Al$_{2}$ZnSeS$_{3}$ (space group P1), free holes
functional: r²SCAN + SOC
Seebeck coefficient at 900 K (doping 1e+18 per cm³): 790 μV/K
Seebeck coefficient at 900 K (doping 1e+19 per cm³): 592 μV/K
Seebeck coefficient at 900 K (doping 1e+20 per cm³): 394 μV/K
Seebeck coefficient at 900 K (doping 1e+21 per cm³): 202 μV/K

γ-P3N5 (space group Imm2), holes
functional: r²SCAN + SOC
Seebeck coefficient at 900 K (doping 1e+18 per cm³): 768 μV/K
Seebeck coefficient at 900 K (doping 1e+19 per cm³): 570 μV/K
Seebeck coefficient at 900 K (doping 1e+20 per cm³): 372 μV/K
Seebeck coefficient at 900 K (doping 1e+21 per cm³): 179 μV/K

GaZr$_{2}$P$_{3}$O$_{12}$ (space group R$\bar{3}$c), CB electrons
functional: HSE06 + SOC
remark: The electrons are so heavy that they may hop rather than move in bands, which the calculation assumes
Seebeck coefficient at 900 K (doping 1e+18 per cm³): -837 μV/K
Seebeck coefficient at 900 K (doping 1e+19 per cm³): -639 μV/K
Seebeck coefficient at 900 K (doping 1e+20 per cm³): -441 μV/K
Seebeck coefficient at 900 K (doping 1e+21 per cm³): -244 μV/K

TiBaTeO$_{6}$ (space group P312), free holes
functional: r²SCAN + SOC
Seebeck coefficient at 900 K (doping 1e+18 per cm³): 830 μV/K
Seebeck coefficient at 900 K (doping 1e+19 per cm³): 632 μV/K
Seebeck coefficient at 900 K (doping 1e+20 per cm³): 434 μV/K
Seebeck coefficient at 900 K (doping 1e+21 per cm³): 237 μV/K

Ba$_{2}$PdP$_{2}$O$_{8}$ (space group C2/m), free holes
functional: r²SCAN + SOC
remark: The holes are so heavy that they may hop rather than move in bands, which the calculation assumes
Seebeck coefficient at 900 K (doping 1e+18 per cm³): 797 μV/K
Seebeck coefficient at 900 K (doping 1e+19 per cm³): 599 μV/K
Seebeck coefficient at 900 K (doping 1e+20 per cm³): 400 μV/K
Seebeck coefficient at 900 K (doping 1e+21 per cm³): 196 μV/K

ordered Mg$_{0.25}$Hg$_{0.25}$Cd$_{0.5}$Se (space group I$\bar{4}$2m), free holes
functional: HSE06 + SOC
Seebeck coefficient at 900 K (doping 1e+18 per cm³): 688 μV/K
Seebeck coefficient at 900 K (doping 1e+19 per cm³): 490 μV/K
Seebeck coefficient at 900 K (doping 1e+20 per cm³): 297 μV/K
Seebeck coefficient at 900 K (doping 1e+21 per cm³): 135 μV/K

BaSr3Ca2Mo2O12 (space group R3m), electrons
functional: HSE06 + SOC
Seebeck coefficient at 900 K (doping 1e+18 per cm³): -751 μV/K
Seebeck coefficient at 900 K (doping 1e+19 per cm³): -553 μV/K
Seebeck coefficient at 900 K (doping 1e+20 per cm³): -355 μV/K
Seebeck coefficient at 900 K (doping 1e+21 per cm³): -163 μV/K

Li4GeO4 (space group Cmcm), holes
functional: r²SCAN + SOC
Seebeck coefficient at 900 K (doping 1e+18 per cm³): 883 μV/K
Seebeck coefficient at 900 K (doping 1e+19 per cm³): 685 μV/K
Seebeck coefficient at 900 K (doping 1e+20 per cm³): 487 μV/K
Seebeck coefficient at 900 K (doping 1e+21 per cm³): 290 μV/K

HgAsP (space group P3m1), free holes
functional: HSE06 + SOC
Seebeck coefficient at 900 K (doping 1e+18 per cm³): -50 μV/K
Seebeck coefficient at 900 K (doping 1e+19 per cm³): 369 μV/K
Seebeck coefficient at 900 K (doping 1e+20 per cm³): 295 μV/K
Seebeck coefficient at 900 K (doping 1e+21 per cm³): 128 μV/K

Ag2CuAsO4 (space group P1), electrons
functional: HSE06 + SOC
Seebeck coefficient at 900 K (doping 1e+18 per cm³): -555 μV/K
Seebeck coefficient at 900 K (doping 1e+19 per cm³): -380 μV/K
Seebeck coefficient at 900 K (doping 1e+20 per cm³): -191 μV/K

A-type Y$_{2}$O$_{3}$, CB electrons
functional: HSE06 + SOC
Seebeck coefficient at 900 K (doping 1e+18 per cm³): -710 μV/K
Seebeck coefficient at 900 K (doping 1e+19 per cm³): -513 μV/K
Seebeck coefficient at 900 K (doping 1e+20 per cm³): -321 μV/K
Seebeck coefficient at 900 K (doping 1e+21 per cm³): -171 μV/K

CuAu-ordered CuAlSe2 (space group P-4m2), electrons
functional: HSE06 + SOC
Seebeck coefficient at 900 K (doping 1e+18 per cm³): -456 μV/K
Seebeck coefficient at 900 K (doping 1e+19 per cm³): -264 μV/K
Seebeck coefficient at 900 K (doping 1e+20 per cm³): -120 μV/K

CsB3H8 (space group Cmcm), electrons
functional: r²SCAN + SOC
Seebeck coefficient at 900 K (doping 1e+18 per cm³): -768 μV/K
Seebeck coefficient at 900 K (doping 1e+19 per cm³): -570 μV/K
Seebeck coefficient at 900 K (doping 1e+20 per cm³): -375 μV/K
Seebeck coefficient at 900 K (doping 1e+21 per cm³): -195 μV/K

ordered CdGe$_{0.5}$Si$_{0.5}$P$_{2}$ (space group I$\bar{4}$), CB electrons
functional: HSE06 + SOC
Seebeck coefficient at 900 K (doping 1e+18 per cm³): -670 μV/K
Seebeck coefficient at 900 K (doping 1e+19 per cm³): -472 μV/K
Seebeck coefficient at 900 K (doping 1e+20 per cm³): -280 μV/K
Seebeck coefficient at 900 K (doping 1e+21 per cm³): -117 μV/K

AuYO$_{2}$ (space group R$\bar{3}$m), free holes
functional: r²SCAN + SOC
Seebeck coefficient at 900 K (doping 1e+18 per cm³): 833 μV/K
Seebeck coefficient at 900 K (doping 1e+19 per cm³): 635 μV/K
Seebeck coefficient at 900 K (doping 1e+20 per cm³): 437 μV/K
Seebeck coefficient at 900 K (doping 1e+21 per cm³): 240 μV/K

Ba3CaSe4 (space group Cmmm), holes
functional: r²SCAN + SOC
Seebeck coefficient at 900 K (doping 1e+18 per cm³): 711 μV/K
Seebeck coefficient at 900 K (doping 1e+19 per cm³): 513 μV/K
Seebeck coefficient at 900 K (doping 1e+20 per cm³): 320 μV/K
Seebeck coefficient at 900 K (doping 1e+21 per cm³): 150 μV/K